Fm-3m CaF2(111) on R3m MoS2(0001)
functional: r2SCAN+rVV10
work of separation: 0.248 J/m²
shortest distance across: 3.08 Å
interface dipole: 0.127 eV

P6/mmm ScB2(10-11) on I-42d CuBSe2(101)
functional: r2SCAN+rVV10
remark: this method failed a lab check: work of separation
work of separation: 2.01 J/m²

La$_{2}$Hf$_{2}$O$_{7}$(110) on GaP(110)
functional: r2SCAN+rVV10
work of separation: 0.906 J/m²
shortest distance across: 1.91 Å
interface dipole: -1.69 eV

Mg$_{2}$Ge(110) on HfSiO$_{4}$(101)
functional: r2SCAN+rVV10
work of separation: 1.48 J/m²
shortest distance across: 1.97 Å
interface dipole: 1.92 eV

BaO(100) on YScO$_{3}$(001), lattice match 3
functional: r2SCAN+rVV10
work of separation: 0.929 J/m²
shortest distance across: 2.12 Å
interface dipole: -2.00 eV

InF$_{3}$(01-12) on ZnSe(110)
functional: r2SCAN+rVV10
work of separation: 0.615 J/m²
shortest distance across: 1.96 Å
interface dipole: -0.0731 eV

NdOCl(001) on cubic C(100)
functional: r2SCAN+rVV10
work of separation: 0.478 J/m²
shortest distance across: 2.91 Å
interface dipole: 0.0312 eV

Li$_{2}$O(111) on SrMg$_{2}$N$_{2}$(0001)
functional: r2SCAN+rVV10
work of separation: 0.371 J/m²
shortest distance across: 2.26 Å
interface dipole: -1.18 eV

LaOBr(001) on Se(10-10)
functional: r2SCAN+rVV10
work of separation: 0.225 J/m²
shortest distance across: 3.44 Å
interface dipole: 0.110 eV

TiRu(110) on LiO(11-20)
functional: r2SCAN+rVV10
remark: this method failed a lab check: work of separation
work of separation: 6.52 J/m²

Pt(100) on ZrSiO$_{4}$(110)
functional: r2SCAN+rVV10
remark: this method failed a lab check: work of separation
work of separation: 1.04 J/m²

Li(100) on Ru$_{7}$B$_{3}$(10-10)
functional: r2SCAN+rVV10
work of separation: 2.98 J/m²
shortest distance across: 2.22 Å
contact potential: -1.73 eV

GaAs(100) on BeTe(100), lattice match 2
functional: r2SCAN+rVV10
work of separation: 2.57 J/m²
shortest distance across: 2.25 Å
interface dipole: -0.401 eV

NaCl(100) on RuSb$_{2}$(010)
functional: r2SCAN+rVV10
work of separation: 0.199 J/m²
shortest distance across: 3.39 Å
interface dipole: -0.205 eV

P-6m2 WC(10-10) on F-43m BAs(110)
functional: r2SCAN+rVV10
remark: this method failed a lab check: work of separation
work of separation: 2.52 J/m²

Pna21 LiB3O5(100) on P42/mnm GeO2(100)
functional: r2SCAN+rVV10
work of separation: 0.883 J/m²
shortest distance across: 1.53 Å
interface dipole: -0.992 eV

Fm-3m SrTe(100) on 4H SiC(11-20)
functional: r2SCAN+rVV10
work of separation: 0.784 J/m²
shortest distance across: 2.66 Å
interface dipole: -1.06 eV

CaSe(100) on KDyS$_{2}$(10-14)
functional: r2SCAN+rVV10
work of separation: 1.05 J/m²
shortest distance across: 2.82 Å
interface dipole: 0.271 eV

FeCo(110) on GdScO$_{3}$(100), lattice match 2
functional: r2SCAN+rVV10
remark: this method failed a lab check: work of separation
work of separation: 1.72 J/m²

P63mc AlN(10-10) on P63mc GaN(10-10)
functional: r2SCAN+rVV10
work of separation: 4.43 J/m²
shortest distance across: 1.88 Å
interface dipole: -0.437 eV

Fd-3m Si(100) on Fm-3m HoN(100)
functional: r2SCAN+rVV10
work of separation: 1.39 J/m²
shortest distance across: 1.82 Å
interface dipole: 2.09 eV

Ia-3 Ho2O3(110) on Fm-3m ZrO2(110)
functional: r2SCAN+rVV10
work of separation: 3.31 J/m²
shortest distance across: 2.09 Å
interface dipole: -0.786 eV

hexagonal CdSe(10-10) on rhombohedral Al$_{2}$O$_{3}$(0001)
functional: r2SCAN+rVV10
work of separation: 0.925 J/m²
shortest distance across: 2.31 Å
interface dipole: 1.80 eV

hexagonal Co(10-11) on SnO$_{2}$(100)
functional: r2SCAN+rVV10
remark: this method failed a lab check: work of separation
work of separation: 2.20 J/m²